DFT results

formula & space group & case & theory & result \\
\hline
Li$_{8}$S$_{3}$O & Pm$\bar{3}$m & - & DFT-PBE & electron effective mass 0.47 m_e \\
CdSbS2Br & C2/m & +3% uniaxial strain along [100] & DFT-PBEsol & total energy per atom referenced to zero strain 2.542 meV per atom; axial stress under uniaxial loading (tensile positive) 1.136 GPa \\
CuPt-ordered InP$_{0.5}$As$_{0.5}$ & - & ε = +1% along [0001], all other strain components zero & GFN1-xTB (tight binding) & total energy per atom referenced to zero strain 0.821 meV per atom; axial stress under uniaxial loading (tensile positive) 0.951 GPa \\
NbTi$_{3}$Si$_{8}$ & Pmm2 & ε_[100] = -1%, uniaxial & DFT-PBEsol & maximum first-shell Si–neighbour separation r$_{max}$ 3.107 angstrom; avg. transverse strain ε$_{T}$ 0.286 % \\